r2SCAN run on orthorhombic Fe₆Co₂Pt [No. 71] (remark: doubtful: the cell and its end members may not have kept one structure) finished: energy of mixing from Co8Pt and Fe8Pt in the I4/mmm structure = -82.82 meV/atom